Computed values

According to HSE06 hybrid DFT, ZrTaGaC (space group P3m1, #156) has a ΔEf of -0.78 eV atom⁻¹.

At the PET-OMat-S (machine-learned potential) level, Ta2VWC3 (space group Cm, #8) shows a ΔEf of -0.49 eV atom⁻¹.

At the DFT-LDA level, MgIr2S6 (space group Cmmm, #65) (remark: doubtful: it includes the strain energy of another functional's geometry) shows a ΔEf of -0.43 eV atom⁻¹.

At the r2SCAN meta-GGA level, SrPtAl (space group P2_13, #198) shows a ΔEf of -0.95 eV atom⁻¹.

At the MACE-MPA-0 (machine-learned potential) level, Pb2CN2Cl2 (space group C2/m, #12) (remark: doubtful: it relaxed to a cell whose proportions differ from the given one's by over 8%) shows a ΔEf of -0.57 eV atom⁻¹.

At the SevenNet-0 (machine-learned potential) level, TaW4Cr4 (space group I4/mmm, #139) shows a ΔEf of -0.17 eV atom⁻¹.

According to r²SCAN+rVV10, MgZr2Mo (space group P4/mmm, #123) has a ΔEf of -0.01 eV atom⁻¹.

At the DFT (PBEsol) level, SnNi5 (space group P-62m, #189) shows a ΔEf of -0.11 eV atom⁻¹.